Formula, Symmetry, System, Functional, Remark, Result
a-In–Ga–Zn–O with cation ratio In:Ga:Zn = 3:1:1, -, "O atom (bonded to 3 In and 1 Ga; 3.99 Å from the defect) at an O vacancy holding one H (charge +1; as H on metal; the missing O was bonded to 2 In and 1 Ga; nearest metals Ga at 1.8 Å, In at 2.1 Å, In at 2.6 Å, In at 3.2 Å and In at 3.7 Å)", r2SCAN, such values missed their lab check; a learned potential made the glass, ¹⁷O quadrupole coupling C_Q (eQV_zz/h) -2.05 MHz; EFG asymmetry parameter η 0.60
short-circuited TaN(111)/Pca2_1-HfO2(001)/TaN(111) heterostructure with each electrode terminated by its N plane, -, "8 cation layers, rock-salt TaN strained to match the film, abrupt interfaces, single domain, polarization referenced to cubic fluorite", TASK on r²SCAN+rVV10 geometries, not checked against measurements; an electrode reconstructed, out-of-plane electric field in the film (negative when opposite to the polarization) 12.8 MV/cm
Mn adatom on Mg(0001), -, -, RPBE, the same calculation in r2SCAN+rVV10 missed its lab check on metal adatoms, ΔE_ads from the free atom (negative = exothermic) -1.245 eV
"aqueous conversion of [Sc(C2HO4)(H2O)5]²⁺ (distorted pentagonal bipyramidal, singlet, ligand bound by 2 carboxyl O, protonated at carboxyl O) to [Sc(C2HO4)(H2O)6]²⁺ (square antiprismatic, singlet, ligand bound by 2 carboxyl O, protonated at carboxyl O)", -, "balanced by liquid water; ligand, in any protonation state: oxalate", ωB97M-V/SMD//B3LYP-D4 with no outer waters, not checked against measurements, standard free energy change ΔG° at 25 °C 9.2 kJ/mol
clean (0001) facet of α-Al2O3, -, "reaction AlCl3* + THF(g) → AlCl3(THF)* at a top Al atom (originally bonded to 3 O), surface area of 1.37 nm² per cell", RPBE//r²SCAN+rVV10, not checked against measurements; a state may be metastable, ligand uptake energy (negative = exothermic) 2.23 eV
"the aqueous oxidation of the Si-H bond of SiH-H on an edge of a ten-atom cage cut from silicon and capped with H, as on a (100) face (a cluster model of silicon) by peracetic acid with HF", -, "3 further explicit waters, etchant at 1 mol/L, its parts already together, one-step oxidation", PBE0-D3(BJ)/SMD//B3LYP-D4, this method missed its lab check, ΔG of the reactant complex vs. separated reactants (25 °C) 20.6 kJ/mol; free energy of activation relative to isolated reactants at 25 °C for silicon–oxygen and hydrogen–oxygen bond formation with silicon–hydrogen and oxygen–oxygen bond cleavage and transfer of 4 H 110.2 kJ/mol; G(product complex) − G(separated reactants) at 25 °C -394.8 kJ/mol
"Si dangling bond backed by two Si and one Ge near the SiO2/Si0.75Ge0.25(110) interface, with the Si0.75Ge0.25 strained to Si", -, "0.8 Å into the Si0.75Ge0.25 from interface 2, total charge 0, reaction: Si• + H2O → Si-OH + H", RPBE, "one path at one site in one model; the bonds that change differ from those named; the released atom ends up bonded, not free; not checked against measurements", energy of the transition state with respect to the neutral dangling bond plus free H2O 1.47 eV; final-state energy relative to the isolated neutral dangling bond and gas-phase H2O 1.15 eV
(CH3)2NNH2 adsorbed on Ru(0001) precovered with 0.6 cymene per nm², -, "1.59 nm² cell, cymene: p-cymene", rev-vdW-DF2, this method missed its lab check on clean surfaces, "surface binding energy of the adsorbate, Eb (negative if bound) -1.53 eV"
(111) surface of TiN with a full NH overlayer where the next nitrogen layer would lie, -, "surface N atom (bonded to 3 Ti, and to Ti of the adsorbate; 0.1 Å above the adsorbate-free surface's top heavy atom) beside the adsorbed product of the step N-TiCl3* + H → N-TiCl2* + HCl (earlier: TiCl4 binds at N-H and loses Cl as HCl), coverage = 1.08/nm2", RPBE ΔSCF on r²SCAN+rVV10 geometries, "its lab check passed, but had no case like this; an idealized termination; the product may have lower forms", N 1s core-level binding energy relative to EF (calibrated against one experimental peak) 396.35 eV; N 1s binding energy shift relative to the substrate peak -0.86 eV
rutile O2Sn, P42/mnm, "tin-site mercury, charge -1, spin 1/2, about C2h symmetry, nucleus: Sn with 6 O at 2.05 to 2.07 Å, 6.73 Å from the atom with the most spin, mean of 2 alike", DD-PBE0 on HSE06 geometries, -, Voronoi atomic spin population ρ 0.001 electrons
beta-Ga2O3, -, "gallium-site calcium, charge +1, spin 1, on the Ga site with 6 O at a mean 2.00 Å, about C1 symmetry, nucleus: Ga with 4 O at 1.81 to 1.88 Å, 4.99 Å from the atom with the most spin", HSE06, the isotropic part lacks core polarization, A_iso(⁶⁹Ga) -28.0 MHz; ⁶⁹Ga anisotropic hyperfine parameter b (A∥ = a + 2b) -0.37 MHz
amorphous In-Ga-Zn oxide (In:Ga:Zn = 2:1:3), -, "O atom (bonded to 3 In and 1 Zn; 3.43 Å from the defect) at an O vacancy (charge +2; the missing O was bonded to 1 Ga and 2 Zn; nearest metals Zn at 2.0 Å, Ga at 2.4 Å, Zn at 2.7 Å, Zn at 2.8 Å and Ga at 3.3 Å)", r2SCAN, "not checked against measurements; a learned potential made the glass; includes a lasting rearrangement of the glass; without the cell's charged background, about 0.2 eV higher per unit of positive charge; with the core hole its sign may differ", "O 1s binding energy shift without final-state effects, relative to the O average in the defect-free film -0.31 eV; initial-state O 1s core-level binding energy shift relative to the same atom in the defect-free structure -0.09 eV"
hafnon (HfO4Si), -, "hafnium-site vanadium, charge 0, spin 1/2, about D2d symmetry, nucleus: O with 1 Si at 1.62 Å and 2 Hf at 2.12 to 2.26 Å, 4.04 Å from the atom with the most spin, mean of 8 alike", r²SCAN on HSE06 geometries, -, Voronoi atomic spin population ρ 0.001 electrons
a single Ge adatom on Rh(111), -, -, r²SCAN+rVV10, not checked against measurements; the slab's magnetism may be an artefact, ΔE_ads from the free atom (negative = exothermic) -5.392 eV
surface reaction SiH2I2(ads) → SiHI2(ads) + H(ads) on Co/Si-terminated CoSi(100) initially covered with 8.5 Cl adatoms per nm², -, in-plane cell area 1.17 nm², harmonic transition-state theory on optB88-vdW//rev-vdW-DF2, "the same calculation in rev-vdW-DF2 missed its lab check on clean surfaces' barriers; the surface itself rearranges; the layer rearranges into a higher form than its reference, and a lower one may exist", log10 of the reverse reaction rate per site in s⁻¹ at unit coverages and 300 °C 8.4
TS of the addition channel leading to Mo(GeH3O)(OH)Cl2 in the gas-phase reaction of MoO2Cl2 with GeH4, -, singlet PES, ωB97X-D3(BJ), -, magnitude of ν_imag 896 cm⁻¹; molybdenum–germanium interatomic distance for the additional bond joining the reactants 3.48 Å; Mayer bond index of the additional Mo–Ge bond joining the two reactants 0.29; molybdenum–hydrogen interatomic distance for the additional bond joining the reactants 2.34 Å; Mayer bond index of the additional Mo–H bond joining the two reactants 0.12; sum of Hirshfeld charges on the atoms of the first reactant -0.11 e